crystal, space group, system, method, result
NbHf₂TiSi₄, Pmmm, "[010], [001] shear strain component = +1.2%", PET-OMat-S (machine-learned potential), energy relative to the unstrained cell 0.180 meV/atom; shear stress 0.209 GPa
BeBrCl, Pbam, "under uniaxial strain of -3% in the [001] direction, other dimensions fixed", MACE-MPA-0+D3(BJ) (machine-learned potential), "energy relative to the unstrained cell 3.747 meV/atom; uniaxial stress, positive in tension -1.581 GPa"
WHfO₄, P2₁, +2.4% strain applied along the [100] axis, r2SCAN, "energy relative to the unstrained cell 5.107 meV/atom; uniaxial stress, positive in tension 6.506 GPa"
strontium aluminum tantalate, P4/mmm, +0.5% strain applied along the [100] axis, PET-MAD-S 1.6 (machine-learned potential), "energy relative to the unstrained cell 0.285 meV/atom; uniaxial stress, positive in tension 1.524 GPa"